First-principles data

Task: estimate the r2SCAN ΔSCF result for C at an interstitial site neighboring H at an interstitial site in diamond cubic Si (charge -1, atom: Si with 1 C at 1.88 Å and 2 Si at 2.30 to 2.31 Å, 1.9 Å from the defect) (remark: such values missed their lab check; one k-point can split like atoms by about 0.3 eV; the frozen core may make Si's shifts 10 to 20% too large).
Answer: binding-energy shift of the Si 2p photoemission peak from its position in the defect-free material -0.94 eV, initial-state Si 2p binding-energy shift with respect to the pristine crystal -0.72 eV and ΔEB(Si 2p) due to final-state effects (vs. the pristine host) -0.22 eV

Q: What does PBEsol ΔSCF on HSE06 geometries give for a Si atom (bonded to 3 Si at 2.35 to 2.40 Å; 0.0 Å from the defect's centre; 0.4 Å into the Si from the Si/SiO2 interface at the channel's upper face) at a Si dangling bond (backed by three Si) (charge -1; 0.4 Å into the Si from the Si/SiO2 interface at the channel's upper face) in a stack of La-doped HfO2/SiO2 on Si(001) (remark: atoms' shifts narrowly missed their lab check; one small model of the interface; the frozen core made Si's shifts 12% too large in test molecules)?
A: The Si 2p core-level binding-energy shift ΔEB from the average peak position inside the pristine silicon is -1.17 eV, the ΔE_init(Si 2p) relative to the mean binding energy inside the defect-free Si is -1.10 eV and the screening contribution to the Si 2p binding-energy shift with respect to the average inside the silicon without the defect is -0.07 eV.

Task: estimate the HSE06 ΔSCF on r2SCAN geometries result for an oxygen–silicon divacancy in alpha-quartz SiO₂ (charge -2, atom: Si with 5 O at 1.65 to 1.83 Å, 1.8 Å from the defect) (remark: such values missed their lab check; the frozen core may make Si's shifts 10 to 20% too large).
Answer: binding-energy shift of the Si 2p photoemission peak from its position in the defect-free material -0.74 eV

Q: What does r2SCAN ΔSCF give for 4H-SiC (P63mc) (4H polytype, atom: Si with 4 C at 1.88 to 1.89 Å) (remark: such values missed their lab check)?
A: The Si 2p core-level binding energy shift relative to the average over Si sites in the perfect crystal is -0.02 eV.